DFT results

Ni3Zn2Al in P4/mmm, uniaxial [110] strain of -1.2% | PET-OMAD-S (machine-learned potential) | atomic volume: 11.6 Å3/atom
KLaTi2O6 in Amm2, +3.6% shear strain between [001] and [100] | SevenNet-l3i5+D3(BJ) (machine-learned potential) (remark: doubtful) | strain-induced change in total energy: 4.443 meV per atom | shear component of the stress tensor: 3.312 GPa